At the r2SCAN+rVV10 level, NaZr₃AsS₄ (No. 156) shows a formation energy of -1.7 eV/atom.

According to r2SCAN, BaCu₆As₂ (No. 123) has a formation energy of -0.3 eV/atom.

At the optB86b-vdW level, barium tellurite (No. 160) shows a formation energy of -2.0 eV/atom.

At the r2SCAN+D4 level, molybdenum(VI) oxide (No. 14) shows a formation energy of -2.1 eV/atom. As measured, MoO3 (orthorhombic MoO3 type, Pnma) has a formation enthalpy of -180.3 kcal/mol (298 K).

At the r2SCAN+D4 level, YScBr₆ (No. 146) shows a formation energy of -2.1 eV/atom.

According to r2SCAN+D4, alpha-zirconium nitride iodide (No. 59) has a formation energy of -1.7 eV/atom.

According to r2SCAN+rVV10, orthorhombic lanthanum tantalate has a formation energy of -3.6 eV/atom.

According to r2SCAN, silver lanthanum molybdate (No. 82) has a formation energy of -2.4 eV/atom.

At the r2SCAN level, DyScCuAg₃ (No. 99) shows a formation energy of -0.3 eV/atom.

According to r2SCAN+rVV10, Cs₂PoSe₃ (No. 8) has a formation energy of -0.8 eV/atom.

At the r2SCAN+rVV10 level, cesium strontium bromide (No. 62) shows a formation energy of -2.3 eV/atom.

According to r2SCAN+rVV10, AgNbCl₆ (No. 146) has a formation energy of -1.3 eV/atom.

According to r2SCAN, lutetium monotelluride (No. 194) has a formation energy of -1.3 eV/atom.

According to r2SCAN, Li2YIO6 (R-3) has a formation energy of -1.9 eV/atom.

At the r2SCAN+rVV10 level, KPbSnH (P3m1) shows a formation energy of -0.2 eV/atom.

According to r2SCAN+rVV10, Ba₂NI (No. 160) has a formation energy of -1.3 eV/atom.